Calculated properties

With r²SCAN+D4, we obtain for Sc4SbTe3 in I4/mmm a smallest principal plasma frequency of 2.55 eV, an intraband plasma frequency maximised over crystal directions of 4.61 eV, a plasma frequency ω_p along a of 4.61 eV, a Drude plasma frequency for E ∥ b of 4.61 eV, a c-axis plasma energy ħω_p of 2.55 eV and a √⟨v_F²⟩ of 5.32 10⁵ m/s.
With r2SCAN, we obtain for BaPb in Cmcm a smallest principal plasma frequency of 1.06 eV, an intraband plasma frequency maximised over crystal directions of 2.77 eV, a plasma frequency ω_p along a of 2.22 eV, a Drude plasma frequency for E ∥ b of 1.06 eV, a c-axis plasma energy ħω_p of 2.77 eV and a √⟨v_F²⟩ of 5.19 10⁵ m/s.
With r2SCAN, we obtain for Ta6Mo in C2/m a smallest principal plasma frequency of 5.15 eV, an intraband plasma frequency maximised over crystal directions of 7.60 eV, a plasma frequency ω_p along a of 5.30 eV, a Drude plasma frequency for E ∥ b of 7.60 eV, a c-axis plasma energy ħω_p of 6.02 eV and a √⟨v_F²⟩ of 5.08 10⁵ m/s.
Calculations on BaAuZn in P63/mmc with r2SCAN yield a smallest principal plasma frequency of 4.45 eV, an intraband plasma frequency maximised over crystal directions of 4.97 eV, an electron mean free path–resistivity product λρ_0 of 14.6 10⁻¹⁶ Ω m², a resistivity times electron mean free path along the axis where the product is smallest of 14.4 10⁻¹⁶ Ω m², a worst-axis ρλ product of 14.8 10⁻¹⁶ Ω m² and a √⟨v_F²⟩ of 6.15 10⁵ m/s.